crystal, symmetry, case, measured, method, remark, result
(001)-oriented Pb₂O₃ surface, No. 14, 7.2 Å slab, -, r2SCAN+rVV10, -, computed minimum direct band gap 1.316 eV
VBaS₃, No. 20, -, -, r²SCAN, -, computed bandgap energy 0.00 eV
ZnNbTi₂, No. 123, "vanadium substitutional on Nb, 1 of 8 replaced", -, PET-OMat-S (machine-learned potential), -, substitution energy 0.27 eV
MnBiO4, Cmmm, "(010) surface, 13.5 Å film", -, r²SCAN, -, ⟨d_NN⟩ 1.956 Å; slab thickness between the outermost nuclei 11.91 Å; separation of the closest pair of atoms 1.846 Å
SiO₂, No. 122, "Bi substitutional on Si, 1 of 16 replaced", -, r²SCAN, -, a-axis length 4.995 Å; unit-cell parameter c 7.387 Å; ⟨d⟩ from the doped site to its 4 NNs 2.096 Å; relative variation of the volume per atom 2.889 %
AlMnLa₃S₇, No. 173, "Lu substitutional on La, 1 of 6 replaced", -, LDA+U, not the ground state, total magnetization of the cell 10 μB; max. atomic spin moment m_s 4.461 μB
RbC₂N₂I₃, No. 59, "Se substitutional on I (1-fold site), 1 of 12 replaced", -, vdW-DF2, doubtful: it includes the strain energy of another functional's geometry, substitution energy 0.97 eV
α′-FeCo, -, "Zn substitutional on Fe, 1 of 16 replaced", -, LDA, -, D(E) averaged from about 0.4 eV below to about 0.4 eV above E_F 0.971 states/eV per atom; spin polarization P close to the Fermi level -64.77 %; total magnetization of the cell 66.69 μB; max. atomic spin moment m_s 2.644 μB
Hf5CuPb3, P63/mcm, "In substituting for Pb, 1 in 12", -, SG4, -, D(E) averaged from about 0.4 eV below to about 0.4 eV above E_F 0.744 states/eV per atom
CoNi3Cu2Al6, P4mm, "Au substituting for Ni (site 2 of 3), 8.33% Au", -, r²SCAN, -, D(E) averaged from about 0.4 eV below to about 0.4 eV above E_F 0.290 states/eV per atom; spin polarization P close to the Fermi level 1.90 %; total magnetization of the cell 3.034 μB; max. atomic spin moment m_s 0.797 μB
A15 V3Sn, Pm-3n, "Mo substituting for V, 16.7% Mo", -, HISS, -, D(E) averaged from about 0.4 eV below to about 0.4 eV above E_F 0.557 states/eV per atom
Hg₃Cd₃S₄Te₂, No. 156, "neutral S vacancy (site 1 of 4), 48-site supercell, all Δμ = 0 relative to the elemental phases", -, r2SCAN+SOC, -, E_form 3.31 eV
CdCa₂I₆, No. 12, -, -, r2SCAN+D3(BJ)-ATM, -, E_f -1.72 eV atom⁻¹
MgSc5Se6, C2/m, "(010) surface, 17.2 Å film", -, r²SCAN, -, D(E) averaged from about 0.2 eV below to about 0.2 eV above E_F 0.544 states/eV per atom
(100)-oriented CaSrSb surface, No. 139, 9.7 Å slab, -, r²SCAN, -, ionisation energy 2.63 eV
Sn₂PdAg₃Cu₂, No. 6, -, -, r2SCAN+rVV10, -, D(E) averaged from about 0.4 eV below to about 0.4 eV above E_F 0.310 states/eV per atom
Zr₂CS MAX phase, -, "neutral S vacancy, 32-site supercell, all Δμ = 0 relative to the elemental phases", -, vdW-DF-C09, doubtful: it includes the strain energy of another functional's geometry, E_form 5.05 eV
(100)-oriented Ta₃Si surface, No. 82, 10.2 Å slab, "bulk Ta3Si (A15, Pm-3n): band gap = 0 eV (a metal, no gap)", HSE, -, computed bandgap energy 0.00 eV
Ta3W2Mo3, R-3m, "Sc substituting for Ta, 1 in 12", -, v2-sregTM, -, D(E) averaged from about 0.4 eV below to about 0.4 eV above E_F 0.662 states/eV per atom
H4NF, P-43m, -, -, GGA-PBEsol, -, VRH shear modulus G 26.52 GPa; aggregate Young's modulus Y (VRH) 69.17 GPa; elastic tensor component C44 24.63 GPa; isotropic aggregate V_S 3.795 km s⁻¹; Debye temperature from elastic constants 712.5 K
AlB2-type MoB₂, -, "Li substitutional on Mo, 1 of 18 replaced", -, PET-OMAD-S (machine-learned potential), -, substitution energy -1.13 eV
BiSn₃LiTe₅, -, "(11-20)-oriented film, thickness: approx. 9 Å, indexing: ordered cell, substitution: Ge for outermost Sn", -, PBEsol+D3(BJ), -, EA 3.99 eV
(100)-oriented Zn₅MgO₆ surface, No. 12, 12.8 Å slab, -, LDA, -, ionisation energy 5.48 eV
Nb₄SiBi₂, -, "(100)-oriented film, thickness: approx. 10 Å, indexing: ordered cell, substitution: Ti for outermost Nb", -, HSE, -, computed bandgap energy 0.00 eV